According to rev-vdW-DF2, an ordered monolayer of the sulfonic acid C8H18O3S (R-SO3H → RSO3* + ½ H2, R = octyl) on unmodified platinum (111) (Γ = 5 molecules nm⁻², 1/cell) (remark: this kind of calculation missed its lab check; includes a rearrangement of the surface) has a monolayer height, measured from the uncoated surface's highest atom to the molecules' highest atom with H omitted of 11.7 Å. According to LAK on r2SCAN geometries, a Zn atom (neighbours O at 1.91, 1.93, 2.01 and 2.01 Å; nearest metal Zn at 2.77 Å; 2.27 Å from the defect) at interstitial H (charge +1; as a hydroxyl; nearest metals Zn at 2.3 Å, Zn at 2.5 Å, Zn at 2.5 Å, Zn at 2.6 Å and Zn at 2.7 Å) in Ga-Zn-O in the amorphous phase (Ga:Zn at. ratio 1:5) (remark: such values missed their lab check; a learned potential made the glass) has a ⁶⁷Zn quadrupole coupling constant (C_Q) of 14.9 MHz and an asymmetry parameter of the nuclear quadrupole interaction of 0.73. According to transition-state theory on HSE06-D3(BJ)//r2SCAN+rVV10, the reaction NH3(g) + H* → NH2* + H2(g) (exchange with a surface group; the two bonds swap partners) at a surface Si atom on (11-20)-oriented 4H-SiC with its surface capped by H atoms (lateral cell size 1.07 nm²) (remark: not checked against measurements) has a log10 of the reaction rate per free site (s⁻¹) from the gas phase at 1 Torr and 1100 °C of -4.5, a log10 of the reaction rate per free site (s⁻¹) from the gas phase at 1 Torr and 1350 °C of -3.2 and a log10 of the reaction rate per free site (s⁻¹) from the gas phase at 1 Torr and 1600 °C of -2.3. At the rev-vdW-DF2 level, the band of the Ga-N stretch of N bonded to three Ga and Hf (mixed with the antisymmetric Hf-N stretch of N bonded to three Ga and Hf; symmetric Ga-N stretch of N bonded to three Ga and Hf; the lower in wavenumber of 2 such; one mode per cell) at the reacting site after the step HfCl4 → HfCl3* + Cl* on bare GaN(10-10) surface (A_cell = 1.0 nm²) (remark: not checked against measurements; the product may have lower forms) shows an I_IR per cell (E ⊥ surface) of 0.9 km/mol.